Al₂Ga₃InP₆ (space group P4̄m2) by PET-OMat-S (machine-learned potential) (remark: without LO-TO splitting) → highest optical phonon frequency at Γ 451 1/cm
NbTaSe₅ (space group I4mm) by LDA → mean atomic volume 38.3 Å³/atom
B2NP (space group R-3m) by LDA → density of states within about 0.2 eV of the Fermi energy 0.251 states/eV per atom, average band velocity magnitude at E_F 9.883 10⁵ m/s
GeSi₅ (space group P3m1) by PBE → lowest optical phonon frequency at Γ (imaginary shown as negative) 59.94 1/cm
Ga₃Au₂Ir₂Si₃ (space group Pm) by r2SCAN (remark: doubtful: it includes the strain energy of another functional's geometry) → formation energy per atom -0.21 eV/atom
layered LiCoO2 (space group R-3m), +1.5% uniaxial strain along [0001] by r²SCANh → calculated band gap 3.22 eV
Bi2Ga2As3Br3, sheet by rVV10 (remark: without LO-TO splitting) → highest optical phonon frequency at Γ 308 1/cm
KAgBr2 (space group P-3m1), on the lattice of KAgCl2 by HSE06@PBE → calculated band gap 3.81 eV
cubic potassium fluorosilicate, +1.6% [001] uniaxial strain, lateral dimensions fixed by PBE → nearest-neighbor distance averaged over all atoms 1.993 Å, shortest bond length from Si to its first coordination sphere 1.720 Å, maximum distance from Si to its first-shell neighbors 1.723 Å
ordered Sn₀.₅Ge₀.₅O₂ (space group P2₁/c), +1% biaxial strain in (001), no Poisson relaxation by PBE → average electron effective mass 0.16 m0
YSc2InN4 (space group I-4m2), -2% uniaxial strain along [001] by PBEsol → calculated band gap 0.60 eV
TiZrBa₂O₆ (space group P4/mmm), uniaxial strain ∥ [001]: +1% by HSE06 → calculated E_g (direct) 3.754 eV
HfTiSrBaO₆ (space group I4̄), (110) biaxial strain, ε = +2% by PBEsol → mean atomic volume 13.4 Å³/atom
B2 RuAl (space group Pm3̄m), keeping the TiRu lattice by PET-OMat-S (machine-learned potential) → polycrystalline P-wave velocity 5.783 km s⁻¹, isotropic aggregate V_S 3.222 km s⁻¹, Debye temperature (elastic) 436.8 K
SnZrHf₂O₈ (space group Cmmm), under 3 GPa pressure by PBE → mean atomic volume 12.6 Å³/atom
ordered InAs₀.₇₅Sb₀.₂₅ (space group Cm), (001) biaxial strain, ε = -1% by LDA → mean atomic volume 28.9 Å³/atom